Calculations on a titanium-on-silicon substitution (TiSi) in wurtzite-derived BeN$_{2}$Si (1 out of 8) with r²SCAN+D3(BJ)-ATM (remark: doubtful: it includes the strain energy of another functional's geometry) yield a substitution energy of 0.61 eV.